Computed values

tetragonal Co2CaSi2N in I4/mmm, #139, (100) surface plane, slab thickness = 3.7 Å / hybrid DFT (HSE06) (remark: doubtful) / spin polarisation of the electronic states near the Fermi level 39.35 %
cubic thorium(IV) sulfide (ThS2) in Fm-3m, #225, (111) surface plane, slab thickness = 11.4 Å / DFT (PBEsol) / conduction band minimum below the vacuum level 3.6 eV
boron monoselenide (BSe), Va_B^{×} defect in a sheet, periodic cell with 36 atoms / TM (remark: doubtful) / electron work function 5.2 eV
MgS2O7 in P-1, Te substituting for S (4-fold site), 1 in 8 / DFT (r2SCAN) / ΔE_sub 3.3 eV
orthorhombic CuAu5Ag in Imm2, #44 / PET-OMat-S (machine-learned potential) / mean atomic volume 17 Å3/atom
SnGe4SSe4 in R3m / DFT (r2SCAN) / effective mass of electrons 0.24 m_0
tetragonal Cu4MoTaTi6 in I4/mmm, #139 / DFT (r2SCAN) / enthalpy of formation 0.0 eV atom⁻¹
triclinic Ge4Zn2O4BrCl3 in P1, #1 / rev-vdW-DF2 / theoretical bandgap 2.4 eV
La2CuO4 in Cmce, Fe substituting for Cu, 1 in 4 / DFT (PBEsol) / ΔE_sub -0.9 eV
LiCa2TcH6 in Fm-3m, neutral Tc-on-Li antisite, 40-atom cell, from the pure elements / DFT (r2SCAN) / ΔEf 2.2 eV
monoclinic strontium metavanadate (SrV2O6) in C2/c, #15 / vdW-DF2 (remark: doubtful: it includes the strain energy of another functional's geometry) / enthalpy of formation -2.9 eV atom⁻¹
tetragonal Ga2CuAsTe2 in I-4m2, #119, (100) surface plane, slab thickness = 8.3 Å / r2SCAN+rVV10+SOC (remark: doubtful: it includes the strain energy of another functional's geometry) / surface energy per unit area 0.6 J/m2
Zr5CaN6, (010) slab, thickness ≈ 15 Å, indexed as {110} in the underlying cubic cell, O substituted for the outermost N / DFT (r2SCAN) / electron work function 3.2 eV
monoclinic Al2Ru3CoNb4 in C2, #5 / hybrid DFT (HSE06) / theoretical bandgap 0.0 eV
tetragonal CrCu2Se4 in P-42m, #111 / MACE-MPA-0 (machine-learned potential) (remark: doubtful: it includes the strain energy of another functional's geometry) / enthalpy of formation -0.3 eV atom⁻¹
tetragonal CoRh2Fe in I-4m2, #119, Va_Co^{×} defect, 32-atom supercell, elemental reference states / DFT (r2SCAN) (remark: doubtful) / ΔEf 1.8 eV
triclinic Ga2Rh4Mg5 in P-1, #2, (001) surface plane, slab thickness = 7.5 Å / DFT (PBEsol) / electron work function 4.0 eV
orthorhombic TiHfSi in Pnma, #62 / MACE-MPA-0 (machine-learned potential) / Hill shear modulus 80.12 GPa / Young's modulus (Voigt–Reuss–Hill average) 206.5 GPa / Poisson's ratio from the Hill-averaged bulk and shear moduli 0.289 / longitudinal acoustic velocity (polycrystalline average) 5.704 km s⁻¹ / transverse sound velocity vt of the polycrystalline aggregate 3.108 km s⁻¹ / Debye temperature derived from elastic moduli 401.6 K
TaSSe, As_S defect in a sheet, 1 out of 12 / DFT (PBEsol) (remark: doubtful) / electron work function 5.6 eV
tetragonal Al7Sr2Si in P-4m2, #115, Sr_i^{×} defect, 40-atom supercell, elemental reference states / hybrid DFT (HSE06) (remark: doubtful: it includes the strain energy of another functional's geometry) / ΔEf 3.8 eV
orthorhombic Ag3YCa5 in Amm2, #38 / hybrid DFT (HSE06) / D(E) averaged from about 0.4 eV below to about 0.4 eV above EF 0.615 states/eV per atom
tetragonal CuZrSc4 in P4/mmm, #123, Va_Sc^{×} defect (12-fold site), periodic cell with 24 atoms / DFT (r2SCAN) / D(E) averaged from about 0.4 eV below to about 0.4 eV above EF 1.217 states/eV per atom
hexagonal Al3Ni2PdHf3 in P-62m, #189, (10-10) surface plane, slab thickness = 18.0 Å / hybrid DFT (HSE06) (remark: doubtful: it includes the strain energy of another functional's geometry) / surface energy per unit area 2.3 J/m2
orthorhombic NiPt5Ge4 in Amm2, #38 / MACE-MPA-0 (machine-learned potential) / Hill shear modulus 52.47 GPa / Young's modulus (Voigt–Reuss–Hill average) 142.1 GPa / Poisson's ratio from the Hill-averaged bulk and shear moduli 0.354 / longitudinal acoustic velocity (polycrystalline average) 4.104 km s⁻¹ / transverse sound velocity vt of the polycrystalline aggregate 1.949 km s⁻¹ / Debye temperature derived from elastic moduli 259.4 K